Simulation summary

SevenNet-0 (machine-learned potential) gives Ge2Nb2Ti (space group P4/mbm) a bulk modulus K of 157 GPa.
DFT-HSE06 gives S substituting for Se in YBiSe (space group P4/nmm) (12.5% S) (remark: doubtful: the k-mesh, or the interpolation on it, may be too coarse) a DOS within ~0.4 eV of E_F of 0.070 states/eV per atom.
DFT-PBEsol predicts that AlNb2Ni3 (space group P6_3/mmc) has a formation energy of -0.36 eV per atom.
DFT-r2SCAN predicts that the (11-20) facet of Al2Sc (space group P6/mmm) (13.4 Å thick layer) has a DOS within ~0.2 eV of E_F of 0.463 states/eV per atom.
MS1 predicts that a nanosheet of HfS6SnTi (space group R3) (number of layers: 1) has an average electron effective mass of 0.57 m0.
DFT-r2SCAN predicts that the (110) facet of HfPdTaTi (space group P4mm) (4.6 Å thick layer) has a DOS within ~0.2 eV of E_F of 1.126 states/eV per atom.
optB88-vdW predicts that the (110) facet of Co4CuSc5 (space group P4/mmm) (4.3 Å thick layer) (remark: doubtful: it includes the strain energy of another functional's geometry) has a surface energy σ of 1.75 J/m².
PET-OMat-S (machine-learned potential) gives Au2Cu3 (space group I4/mmm) an elastic stiffness coefficient c11 of 132.8 GPa, an elastic stiffness coefficient c12 of 145.0 GPa, an elastic stiffness coefficient c13 of 134.8 GPa, an elastic stiffness coefficient c33 of 170.3 GPa and an elastic stiffness coefficient c44 of 64.02 GPa.
DFT-r2SCAN gives a neutral K vacancy (site 2 of 2) in K3Ta2FeO9 (space group P-3m1) (30-atom cell) an average outward displacement of the defect's nearest neighbors of 0.003 Å and a largest host-atom relaxation distance of 0.111 Å.
DFT-PBEsol gives Al substituting for In in CrPd6In (space group Pmmm) (1 in 4) a DOS within ~0.4 eV of E_F of 0.935 states/eV per atom, a total spin moment per cell of 0.000 μ_B and a largest local magnetic moment (spin contribution) of 2.817 μ_B.
SevenNet-0+D3(BJ) (machine-learned potential) predicts that ordered ZnAl1.5In0.5SiN4 (space group C2) has a G_H of 93.76 GPa, a Young's modulus (Voigt–Reuss–Hill average) of 242.5 GPa, a highest zone-center phonon frequency of the computed cell of 854.0 cm-1, a ΔE_mix vs. I-42m ZnAl2SiN4 and I-42m ZnIn2SiN4 of 18.58 meV per atom, a Hill-averaged Poisson ratio of 0.293 and a longitudinal sound velocity v_l (polycrystalline) of 8.288 km/s.
HISS predicts that a substitutional molybdenum impurity at the indium site (6-fold site) in In3Pt2 (space group P-3m1) (1 in every 18 substituted) has a DOS within ~0.4 eV of E_F of 0.238 states/eV per atom, a spin polarization near the Fermi level of 9.88 %, a total spin moment per cell of 3.682 μ_B and a largest local magnetic moment (spin contribution) of 2.914 μ_B.